DFT results

At the PET-OMAD-S (machine-learned potential) level, purple plague (AuAl2) (Fm-3m) (uniaxial [111] strain of +1%) shows a strain energy of 0.646 meV atom⁻¹ and a σ (uniaxial, tension positive) of 1.174 GPa.

At the GFN1-xTB (tight binding) level, Al2PAs (R3m) (biaxially strained by -1% in the (0001) plane) shows a strain energy of 2.033 meV atom⁻¹ and a half-trace of the in-plane stress tensor (compression negative) of -1.544 GPa.

According to r2SCAN+rVV10, 2H-MoTe2 (P63/mmc) (+2% uniaxial strain along [11-20]) has a strain energy of 3.416 meV atom⁻¹ and a σ (uniaxial, tension positive) of 2.151 GPa.

According to DFT-PBEsol, PbCaSb4O12 (P-31m) ([1-100] axis strained by +2%, remaining dimensions unchanged) (remark: doubtful) has a strain energy of 3.782 meV atom⁻¹.

According to PET-OMAD-S (machine-learned potential), wurtzite SiGe (P6_3mc) (uniaxial [11-20] strain of +2.4%) has a strain energy of 4.245 meV atom⁻¹ and a σ (uniaxial, tension positive) of 2.667 GPa.

At the CHGNet 0.3.0 (machine-learned potential) level, Co3Ge2 (P-6m2) (-1.5% uniaxial strain along [0001]) shows a strain energy of 1.928 meV atom⁻¹ and a σ (uniaxial, tension positive) of -3.338 GPa.

At the GFN1-xTB (tight binding) level, Co2NiSi6 (P-3m1) (biaxially strained by -1.5% in the (0001) plane) shows a strain energy of 4.562 meV atom⁻¹ and a half-trace of the in-plane stress tensor (compression negative) of -3.677 GPa.

According to DFT (LDA), GeS2 (P4_2/nmc) (biaxially strained by -3% in the (001) plane) has a strain energy of 16.67 meV atom⁻¹ and a half-trace of the in-plane stress tensor (compression negative) of -4.486 GPa.

At the DFT-r2SCAN level, Ta4WTi2C7 (Cm) ((001) plane strained biaxially by -2.4%, remaining dimensions unchanged) shows a strain energy of 32.04 meV atom⁻¹ and a half-trace of the in-plane stress tensor (compression negative) of -20.71 GPa.

At the DFT (LDA) level, ZnSiO3 (C2/m) (uniaxial [010] strain of +3%) shows a strain energy of 7.917 meV atom⁻¹ and a σ (uniaxial, tension positive) of 8.989 GPa.

According to PET-MAD-S 1.6+D3(BJ) (machine-learned potential), 4H-SiC (uniaxial [0001] strain of -2%) has a strain energy of 6.624 meV atom⁻¹ and a σ (uniaxial, tension positive) of -10.38 GPa.

At the PET-MAD-S 1.6+D3(BJ) (machine-learned potential) level, BaSr3F8 (R-3m) (+1% biaxial strain in the (0001) plane) shows a strain energy of 1.260 meV atom⁻¹ and a half-trace of the in-plane stress tensor (compression negative) of 1.181 GPa.

At the SevenNet-0 (machine-learned potential) level, CrTiHfN3 (P3m1) (biaxially strained by +1% in the (0001) plane) shows a strain energy of 2.522 meV atom⁻¹ and a half-trace of the in-plane stress tensor (compression negative) of 3.940 GPa.

According to DFT-PBEsol, MgZnO2 (Cm) ((010) plane strained biaxially by +2%, remaining dimensions unchanged) has a strain energy of 7.106 meV atom⁻¹ and a half-trace of the in-plane stress tensor (compression negative) of 5.295 GPa.

At the PET-OMAD-S+D3(BJ) (machine-learned potential) level, ZrSiC2 (P63mc) (+2.4% biaxial strain in the (0001) plane) shows a strain energy of 13.74 meV atom⁻¹ and a half-trace of the in-plane stress tensor (compression negative) of 6.939 GPa.

At the DFT (LDA) level, MgZn2O3 (P3m1) (biaxially strained by +3% in the (10-10) plane) shows a strain energy of 11.48 meV atom⁻¹ and a half-trace of the in-plane stress tensor (compression negative) of 5.386 GPa.